Crystal & System & Method & Spin population summed over all Al atoms [electrons] & Spin population summed over all N atoms [electrons] & Spin population summed over all Ti atoms [electrons] \\
\hline
aluminium nitride (AlN) & aluminum-site titanium (Ti_Al), q = 0, S = 1/2, approximate Cs symmetry & DD-PBE0 on HSE06 geometries & 0.05 & 0.08 & 0.87 \\